Simulation summary

CCSD(T)//ωB97X-D3(BJ) run on gaseous SnMe2(NH2)2, name: diamidodimethyltin (remark: not checked against measurements) finished: vertical ionization energy = 8.75 eV, adiabatic ionization energy = 8.16 eV
CCSD(T)//ωB97X-D3(BJ) run on gaseous IrF2Cl, name: chlorodifluoroiridium (remark: not checked against measurements) finished: vertical ionization energy = 10.52 eV, vertical electron affinity = 2.81 eV
B2GP-PLYP-D3(BJ)//ωB97X-D3(BJ) run on gaseous CrO2(NH2)2, name: diamidodioxochromium (remark: not checked against measurements; the double hybrid and the other functionals disagree; a structure keeps a stray imaginary mode) finished: vertical ionization energy = 11.62 eV, adiabatic ionization energy = 11.44 eV, vertical electron affinity = -0.04 eV
B2GP-PLYP-D3(BJ)//ωB97X-D3(BJ) run on gaseous SF2Cl, name: chlorodifluorosulfur (remark: not checked against measurements) finished: vertical ionization energy = 10.28 eV, vertical electron affinity = 2.27 eV, anion vertical detachment energy = 3.97 eV